Computed values

Compound; Space group; System; Functional; Remark; Result
NH₂-functionalized α-cristobalite SiO₂(101) (4.9 groups/nm²); -; "C atom (in C9H24HfN3; bonded to 3 H and N; one of 3 alike) of the adsorbed product of the step N-H* + Hf(NEtMe)4 → N-Hf(NEtMe)3* + HNEtMe, coverage 0.61 per nm²"; PBEsol ΔSCF on r2SCAN+rVV10 geometries; "its lab check passed, but had no case like this; one of several forms of this termination; the surface is metastable, as it has a lower form; the product may have lower forms"; BE(C 1s) relative to E_vac of the surface prior to adsorption (single-line experimental calibration) 289.74 eV
a-In–Ga–Zn–O with cation ratio In:Ga:Zn = 5:1:3; -; "O atom (bonded to 4 In; 3.89 Å from the defect) at an O vacancy (charge 0; the missing O was bonded to 3 In and 1 Zn; nearest metals In at 1.7 Å, In at 1.9 Å, Zn at 2.2 Å, In at 2.7 Å and In at 3.5 Å)"; LAK on r2SCAN geometries; "such values missed their lab check; a learned potential made the glass"; C_Q(¹⁷O) 0.99 MHz
12.5 cat.% Al + 6.25 cat.% Ge co-doped tetragonal HfO₂ (P42/nmc) with compensating O vacancies on 3.12% of O sites; -; stress-free, one quasi-random Hf26Al4Ge2O62 cell; DFT (r2SCAN); "not checked against measurements; the tetragonal cell is distorted, and is tetragonal only on average"; calculated E_gap (counting any defect levels) 4.61 eV
amorphous InGaZnO4 of low density (5.24 g/cm³); -; Zn atom (bonded to 4 O at 1.90 to 2.13 Å), defect-free, quenched sample 6; DFT (r2SCAN); "such values missed their lab check; a learned potential made the glass"; "⁶⁷Zn quadrupolar coupling constant C_Q 26.5 MHz; η_Q 0.42"
clean Si(001)-2×1; -; band of the wag of PH2 bonded to Ge (one mode per cell) at the reacting site after the step PH3(g) → PH2* + H* (at the two atoms of one dimer (bare Ge and bare Ge)), 2.4 nm² cell; DFT-PBEsol; "not checked against measurements; the product may have lower forms; rough, from few k-points"; I_IR per cell (in-plane, x + y) 68 km/mol
CoSi₂; Fm3̄m; off-center Ti on Co's site; DFT-PBEsol; not checked against measurements; "E_f − E_f,min for Ti sites, Co-rich limit bounded by zero native defect formation energy 2.59 eV; E_f − E_f,min for Ti sites, Si-rich limit bounded by zero native defect formation energy 1.73 eV; formation energy relative to the most stable Ti site, at the midpoint of the chemical potential range 2.16 eV"
NH₂ adsorbed on Mo(110) with an F precoverage of 10.7 nm⁻²; -; 1.12 nm² cell; optB88-vdW//rev-vdW-DF2; "the same calculation in rev-vdW-DF2 missed its lab check on clean surfaces; the layer has a lower arrangement that the search missed"; "formation energy relative to NH₃(g) and H₂(g) -1.19 eV; change in adsorption energy relative to the clean surface (positive = weaker binding) 0.07 eV"
SrAu₃Al₂; Pnma; r2SCAN structure, axes b < c < a; DFT (r2SCAN); -; average Fermi velocity 5.20 ×10⁵ m/s
reaction 4 Ir(acac)3(g) + 5 SiHCl3(g) + 23 H2(g) → Ir4Si5(s) + 12 CH3CHCH2(g) + 12 CH2CO(g) + 15 HCl(g) + 12 H2O(g); -; acac: acetylacetonate; r2SCAN+rVV10//rev-vdW-DF2; this method missed its lab check, putting depositions too far uphill; "ΔE_el for the reaction 17.65 eV; Δ_rG at 200 °C, p_i = 1 bar for every gas 0.05 eV; Δ_rG at 300 °C, p_i = 1 bar for every gas -3.78 eV; Δ_rG at 400 °C, p_i = 1 bar for every gas -7.51 eV"
TiF on the mixed silicon/titanium-terminated Ti₅Si₃ (0001) surface; -; -; RPBE//rev-vdW-DF2; "the same calculation in rev-vdW-DF2 missed its lab check; its magnetic state may differ from rev-vdW-DF2's"; E_form (ref. Ti(s), HF(g), H₂(g)) -2.01 eV
Rh₄Pb₅; Fmmm; r2SCAN structure, axes a < b < c; LAK; -; "areal ballistic conductance for transport normal to the (001) plane 0.347 ×10¹⁵ S/m²; areal ballistic conductance for transport normal to the (100) plane 0.237 ×10¹⁵ S/m²; areal ballistic conductance for transport normal to the (010) plane 0.220 ×10¹⁵ S/m²; areal ballistic conductance for transport normal to the (110) plane 0.241 ×10¹⁵ S/m²; areal ballistic conductance for transport normal to the (101) plane 0.244 ×10¹⁵ S/m²; areal ballistic conductance for transport normal to the (011) plane 0.251 ×10¹⁵ S/m²"
wurtzite GaN with 41.7% Lu on the cation sublattice; -; stress-free, one quasi-random Ga28Lu20N48 cell, single domain; r2SCAN+rVV10; not checked against measurements; "piezoelectric constant e33 1.88 C m⁻²; piezoelectric constant e31 -0.58 C m⁻²; piezoelectric constant e15 -0.28 C m⁻²; effective piezoelectric stress coefficient e31,f of a clamped film -1.76 C m⁻²"